PET-OMat-S (machine-learned potential) run on 2H-silicon carbide (space group P63mc, No. 186), from an initial WZ structure finished: relative total energy (P3m1 phase taken as zero) = 6.46 meV/atom